Task: estimate the HSE06 on r2SCAN+rVV10 geometries result for layered hexagonal (held flat) GaN with Sc on 50% of the cation sites (clamped to the wurtzite phase's (0001) plane at -3% biaxial strain, one quasi-random Ga24Sc24N48 cell) (remark: not checked against measurements).
Answer: highest occupied level with respect to that of the wurtzite film, using the anions for alignment 1.00 eV and conduction band offset (this phase's CBM minus the wurtzite film's, aligned on the anions) -0.42 eV

Q: What does B2GP-PLYP-D3(BJ)//ωB97X-D3(BJ) give for the gas-phase dissociative ionization e⁻ + MoOCl(NEt2) → MoCl(NEt2)⁺ (rearranged) + O + 2 e⁻ (remark: not checked against measurements; a ground state's spin is unsure)?
A: The thermochemical threshold Eth(0 K) is 13.37 eV.

Q: What does HSE06 on r2SCAN geometries give for interstitial Cu in amorphous ZnSnO3 (charge: +1, configurational average over supercells) (remark: not checked against measurements; a learned potential made the glass)?
A: The migration barrier over 10 Å from the lowest-energy site is 1.53 eV.

Q: What does r2SCAN+rVV10 give for the reaction Se-Se + HF → Se-F + H-Se of one molecule with one Se-Se bond in glassy GeSe2 (at one 2.36 Å bond picked as typical, with the attacked Se bonded to 1 Se and 1 Ge, and the leaving Se to 1 Ge and 1 Se at an angle of 98° to the bond, at the transition state) (remark: a learned potential made the glass; the attacked bond doesn't fully break; a higher saddle may lie on the way)?
A: The atoms-in-molecules (AIM) charge on the Se undergoing attack is 0.19 e, the Bader charge of the leaving selenium is -0.04 e, the Bader charge of the molecule-derived F is -0.69 e and the net Bader charge on the transferring H is 0.02 e.

Task: estimate the transition-state theory on r2SCAN+rVV10 result for the reaction Mo(CO)5* + H2 → Mo(CO)5(H2) (which leaves the surface) on β-Si3N4(0001) with 6.0 OH and 6.0 NH per nm², carrying the product of Mo(CO)6 → Mo(CO)5* + CO (1.50 nm² cell, gas at 10 Pa) (remark: not checked against measurements; the saddle may be that of another motion; the slab has a lower form).
Answer: Arrhenius activation energy for reaction from the adsorbed state (250 °C) 0.64 eV, log10 of the attempt frequency for reaction from the adsorbed state in s⁻¹ at 250 °C 12.7, decadic logarithm of the rate coefficient in s⁻¹ for reaction out of the adsorbed state at 250 °C 6.5, log10 of the backward rate constant (s⁻¹) at 250 °C 8.1 and lg of the reactive collision probability at the surface at 250 °C -6.6

Q: What does binary-encounter-Bethe (BEB) theory on Hartree-Fock orbitals with an ωB97M-V threshold give for gaseous IrF(CO)3 (name: tricarbonylfluoroiridium) (remark: not checked against measurements; Hartree-Fock's electronic state may differ from DFT's)?
A: The electron collisional ionisation rate coefficient in a Maxwellian plasma with kT_e = 2 eV is 2.5e-16 m³/s, the electron collisional ionisation rate coefficient in a Maxwellian plasma with kT_e = 3 eV is 1.9e-15 m³/s, the electron collisional ionisation rate coefficient in a Maxwellian plasma with kT_e = 5 eV is 1.3e-14 m³/s and the electron collisional ionisation rate coefficient in a Maxwellian plasma with kT_e = 10 eV is 7.4e-14 m³/s.

Q: What does ωB97M-V/SMD//B3LYP-D4 with no outer waters give for [In(C3H4N2)2(H2O)4]3+ in water (octahedral, singlet, ligand bound by 2 ring N, protonated at ring N ×2; ligand, in any protonation state: pyrazole)?
A: The HOMO level is -10.232 eV, the energy of the lowest unoccupied molecular orbital (which may be diffuse) is -0.003 eV, the gas-to-solution transfer energy (continuum solvent model) is -1690.8 kJ/mol and the electric dipole moment μ (centre-of-mass origin) is 14.24 D.

Task: estimate the rev-vdW-DF2 result for an ordered monolayer of the thiol C4H10S (R-SH → RS* + H*, R = butyl, H* on a surface anion) on bare monoclinic HfO2(001) (2.53 molecules per nm², 2 per cell).
Answer: count of tail torsion angles in the gauche state 0 per cell, number of adsorbate–surface bonds averaged over the molecules 2 per molecule and avg. bond length, adsorbate S to substrate Hf 2.72 angstrom

Task: estimate the LAK on r2SCAN geometries result for an O atom (neighbours Ga at 1.84 Å (which has 4 O), Ga at 2.10 Å (4 O), In at 2.10 Å (5 O); 2.43 Å from the defect) at an O vacancy (charge +1; the missing O was bonded to 2 In and 1 Ga; nearest metals Ga at 2.0 Å, In at 2.3 Å, In at 2.6 Å, Zn at 2.8 Å and In at 3.1 Å) in melt-quenched amorphous InGaZnO4 (quench rate 270 K/ps) (remark: not checked against measurements; a learned potential made the glass; this form is never the stable one in HSE06).
Answer: isotropic hyperfine interaction constant of the ¹⁷O nucleus -76.4 MHz, smallest-magnitude principal component of the oxygen-17 hyperfine interaction -69.0 MHz, ¹⁷O hyperfine coupling Ayy (intermediate-magnitude principal value) -69.1 MHz and principal value of A(¹⁷O) with the largest magnitude -91.1 MHz

Task: estimate the transition-state theory on ωB97M-V//PBE0-D3(BJ) result for the gas-phase reaction Co(MeCp)(cod) + NH3 → Co(NH2)(cod) + MeCpH (cod: 1,5-cyclooctadiene) (remark: not checked against measurements; the products need a change of spin; the barrier from the reactants' complex may be much higher).
Answer: log10(k_obs/s⁻¹) under pseudo-first-order conditions, 100 Pa co-reactant, 200 °C -20.4, log10(k_obs/s⁻¹) under pseudo-first-order conditions, 100 Pa co-reactant, 300 °C -16.4 and log10(k_obs/s⁻¹) under pseudo-first-order conditions, 100 Pa co-reactant, 400 °C -13.5

Q: What does ωB97X-D3(BJ) give for gaseous AsH2I (name: iodoarsine)?
A: The zero-point vibrational energy (ZPVE) is 0.448 eV.

Q: What does rev-vdW-DF2 on r2SCAN+rVV10 geometries give for the reaction Ge-O + HF → Ge-F + H-O of one molecule with one Ge-O bond in glassy GeO2 (minimum encountered when sampling such bonds) (remark: the same calculation in r2SCAN+rVV10 missed its lab check on reaction energies; a learned potential made the glass)?
A: The reaction energy relative to the gas-phase molecule and the pristine glass (negative = exothermic) is -0.89 eV.